Simulation summary

Crystal & System & Theory & Remark & Reaction energy (final less initial state) [eV] \\
\hline
O vacancy near the interface of SiO$_2$ on Si$_{0.75}$Ge$_{0.25}$(001) at the in-plane lattice constant of Si & 2.0 Å into the amorphous SiO2 from interface 1, total charge 0, reaction: Si-Si + NH3 → Si-NH2 + H-Si & HISS & one path at one site in one model; an end point may not be fully relaxed; the path dips below its end; not checked against measurements & -0.23 \\
near-interface V_O, amorphous HfO$_2$ on 1L WSe$_2$ & 6.3 Å into the amorphous HfO2 from interface 1, total charge 0, reaction: among the atoms of the O vacancy + H2, a step that breaks Hf-O, Hf-O, Hf-O and Hf-H and forms Hf-H and Hf-O & RPBE & one path at one site in one model; the start was held apart, and is no minimum; the H2 is bound to the site; the start differs between HSE06 and r2SCAN; not checked against measurements & -1.48 \\
dangling bond on an In atom bonded to two As and one O, close to the interface of In-terminated InAs(001) with HfO$_2$ & 0.3 Å into the InAs from interface 1, the upper cation-terminated (001) face of InAs against HfO2, total charge 0, reaction: among the atoms of In• + HF, a step that breaks As-In and F-H and forms As-H & HISS & one path at one site in one model; the start was held apart, and is no minimum; the path dips below its start; not checked against measurements & -0.49 \\
a Si dangling bond (backed by two C and one O) near the interface of SiO2 on 3C-SiC(001) & 0.8 Å into the 3C-SiC from interface 1, total charge 0, reaction: Si• + H2 → Si-H + H & r2SCAN+rVV10 & one path at one site in one model; the reactants have a lower arrangement; the products have a lower arrangement; the same calculation in HSE06 missed its lab check & 0.68 \\